DFT results

[r²SCAN] Sc3AlO6 [R-3], at 600 K: median mean free path (MFP) of heat-conducting phonons = 23 nm, median group velocity v_g of the heat carriers = 4.7 km s⁻¹, median phonon scattering time for heat-carrying modes = 4.5 ps
[r2SCAN + SOC] rhombohedral ordered GeTe₀.₇₅Se₀.₂₅ [R3m] (remark: The undoped crystal's own electrons and holes change the coefficient by 10 μV/K or more up to 10¹⁹ per cm³ at 600 K and up to 10²⁰ at 900 K, and the second set's often at heavier doping and lower temperature too. Those values hang on the gap, and on giving electrons and holes the same relaxation time. r2SCAN usually makes a gap too narrow. HSE06 gives these bands a gap of 0.42 eV): intrinsic σ/τ along the a axis at 300 K = 0.015 ×10¹⁸ per Ω m s, intrinsic σ/τ along the a axis at 600 K = 0.64 ×10¹⁸ per Ω m s, intrinsic σ/τ along the a axis at 900 K = 2.8 ×10¹⁸ per Ω m s, intrinsic electrical conductivity in the c direction divided by the relaxation time at 300 K = 0.019 ×10¹⁸ per Ω m s, intrinsic electrical conductivity in the c direction divided by the relaxation time at 600 K = 0.65 ×10¹⁸ per Ω m s, intrinsic electrical conductivity in the c direction divided by the relaxation time at 900 K = 2.5 ×10¹⁸ per Ω m s
[r2SCAN and r2SCAN+rVV10] rhombohedral P₂Se₆Sn [R3]: maximum polar-mode LO frequency ω_LO = 465 cm-1
[HSE06 + SOC] triclinic tellurium dioxide [P-1], electrons: peak thermoelectric power factor per relaxation time at 300 K = 13 ×10¹⁰ W/(m K² s), peak thermoelectric power factor per relaxation time at 600 K = 29 ×10¹⁰ W/(m K² s), peak thermoelectric power factor per relaxation time at 900 K = 38 ×10¹⁰ W/(m K² s)